DFT results

Formula, System, Functional, Remark, Result
"Hf0.5Zr0.5O2:Lu,Nb (12.5 and 12.5 cat%, respectively) in the monoclinic P21/c phase", "fully relaxed Hf12Zr12Lu4Nb4O64 supercell, one special quasi-random structure", r²SCAN, -, mean static permittivity (at fixed strain) 20.2; lowest principal static permittivity (at fixed strain) 16.3; middle principal static permittivity (at fixed strain) 21.1; highest principal static permittivity (at fixed strain) 23.2
rutile-type TiO2 with 1 Nd on the Ti sublattice and 1 F on the O sublattice per 8-formula-unit cell, "configuration: lowest energy found, geometry: stress-free, space group: P1, axes: ideal rutile with a ≤ b, single domain, 0 K, fixed strain", GGA-PBEsol, "the same calculation in r2SCAN+rVV10 missed its lab check; the rutile cell is partly reconstructed; the cell is polar, so this may be a frozen ferroelectric's response; undoped rutile TiO2 comes out much too soft", mean static permittivity 38.3; static permittivity along a 33.6; static permittivity along b 33.8; static permittivity along c 47.4
"germanium-doped tetragonal-phase ZrO2 (P42/nmc), doping level 6.25% of cation sites", "lattice-matched to the polar phase's (001) plane under -3% biaxial strain, own minimum-energy orientation, cation disorder from a single Zr30Ge2O64 SQS", r²SCAN, "the same calculation in r2SCAN+rVV10 missed its lab check; the tetragonal cell is distorted, and is tetragonal only on average", "mean static permittivity (at fixed strain) 30.3; static permittivity normal to the film (at fixed strain, with its fourfold axis along the film's normal) 18.9; lowest principal static permittivity (at fixed strain) 18.8; middle principal static permittivity (at fixed strain) 34.0; highest principal static permittivity (at fixed strain) 38.1"
"monoclinic Hf0.5Zr0.5O2, space group P21/c, doped with magnesium (6.25% of cation sites) and containing 3.12% compensating oxygen vacancies", "lattice-matched to the polar phase's (111) plane under +2% biaxial strain, own minimum-energy orientation, cation disorder from a single Hf15Zr15Mg2O62 SQS", DFT-LDA, not checked against measurements, "mean static permittivity (at fixed strain) 19.4; static permittivity normal to the film (at fixed strain, with its long axis at about 55° to the film's normal, its twofold axis at about 55° to the film's normal and the normal within its obtuse angle) 19.0; mean optical permittivity 5.13; lowest principal static permittivity (at fixed strain) 16.9; middle principal static permittivity (at fixed strain) 19.8; highest principal static permittivity (at fixed strain) 21.4"
rutile polymorph of TiO2, "(110) film at -1% biaxial strain, space group Cmmm, the ideal rutile cell's axes a ≤ b, single domain at 0 K and fixed strain", DFT-LDA, the same calculation in r2SCAN+rVV10 missed its lab check; its symmetry isn't settled; undoped rutile TiO2 comes out much too soft, mean static permittivity 205; static permittivity normal to the film 305; static permittivity along a 198; static permittivity along b 198; static permittivity along c 220
tetragonal ZrO2 (P42/nmc), "polar-phase (011) in-plane lattice, ε_∥ = +1%, this phase in its lowest-energy epitaxial orientation", r²SCAN+rVV10, this method missed its lab check; functionals disagree widely, "mean static permittivity (at fixed strain) 74.2; static permittivity normal to the film (at fixed strain, with its fourfold axis in the film's plane) 60.7; lowest principal static permittivity (at fixed strain) 17.5; middle principal static permittivity (at fixed strain) 60.7; highest principal static permittivity (at fixed strain) 144.4"
rutile polymorph of TiO2, "(001) film at 50% of the full misfit strain on WO2, space group I-4, ideal rutile axes with a ≤ b, single domain, T = 0 K, constant strain", r²SCAN+rVV10 with PBEsol's Born charges and ε∞, this method missed its lab check; undoped rutile TiO2 comes out much too soft, mean static permittivity 128; static permittivity normal to the film 179; static permittivity along a 102; static permittivity along b 102; static permittivity along c 179
tetragonal Hf0.5Zr0.5O2 (P42/nmc), "lattice-matched to the polar phase's (001) plane under -1% biaxial strain, own minimum-energy orientation, cation disorder from a single Hf16Zr16O64 SQS", r²SCAN, the same calculation in r2SCAN+rVV10 missed its lab check, "mean static permittivity (at fixed strain) 60.5; static permittivity normal to the film (at fixed strain, with its fourfold axis in the film's plane) 88.5; lowest principal static permittivity (at fixed strain) 17.4; middle principal static permittivity (at fixed strain) 75.6; highest principal static permittivity (at fixed strain) 88.6"
"Hf0.5Zr0.5O2 in the tetragonal P42/nmc structure with Ga replacing 6.25% of the cations, charge-balanced by vacancies on 1.56% of the O sites", "lattice-matched to the polar phase's (001) plane under -1% biaxial strain, own minimum-energy orientation, cation disorder from a single Hf15Zr15Ga2O63 SQS", r²SCAN+rVV10, this method missed its lab check; linear only in small fields, "mean static permittivity (at fixed strain) 45.4; static permittivity normal to the film (at fixed strain, with its fourfold axis in the film's plane) 63.1; lowest principal static permittivity (at fixed strain) 18.2; middle principal static permittivity (at fixed strain) 54.9; highest principal static permittivity (at fixed strain) 63.2"
Sc-doped polar orthorhombic ZrO2 (Pca2₁) with Sc on 6.25% of cation sites and charge-compensating vacancies on 1.56% of O sites, "(001) film, biaxial strain ε = 0%, one quasi-random cation arrangement in a Zr30Sc2O63 cell", r²SCAN+rVV10, not checked against measurements, mean static permittivity (at fixed strain) 24.8; static permittivity normal to the film (at fixed strain) 27.3; mean optical permittivity 5.00; static permittivity along the long axis a (at fixed strain) 21.1; static permittivity along b (at fixed strain) 26.1; static permittivity along the polar axis c (at fixed strain) 27.3
monoclinic (P21/c) Hf0.5Zr0.5O2 with Lu on 6.25% of the cation sites and compensating vacancies on 1.56% of the O sites, "clamped to the polar phase's (001) plane at +2% biaxial strain, in its own lowest orientation, one quasi-random Hf15Zr15Lu2O63 cell", r²SCAN+rVV10, not checked against measurements, "mean static permittivity (at fixed strain) 18.1; static permittivity normal to the film (at fixed strain, with its long axis in the film's plane and its twofold axis in the film's plane) 20.3; mean optical permittivity 4.65; lowest principal static permittivity (at fixed strain) 15.5; middle principal static permittivity (at fixed strain) 18.6; highest principal static permittivity (at fixed strain) 20.3"
"monoclinic Hf0.5Zr0.5O2, space group P21/c, doped with strontium (3.12% of cation sites) and containing 1.56% compensating oxygen vacancies", "lattice-matched to the polar phase's (001) plane under +3% biaxial strain, own minimum-energy orientation, cation disorder from a single Zr16Hf15SrO63 SQS", r²SCAN, not checked against measurements, "mean static permittivity (at fixed strain) 19.6; static permittivity normal to the film (at fixed strain, with its long axis in the film's plane and its twofold axis in the film's plane) 21.3; mean optical permittivity 4.63; lowest principal static permittivity (at fixed strain) 16.8; middle principal static permittivity (at fixed strain) 20.7; highest principal static permittivity (at fixed strain) 21.4"